[CAM-B3LYP] chalcopyrite CuAlS₂ (space group I4̄2d, No. 122): calculated widest DOS gap near the Fermi level E_F = 6.115 eV, calculated energy separation between the highest filled and lowest empty states = 6.115 eV; vs experiment: band gap = 3.4 eV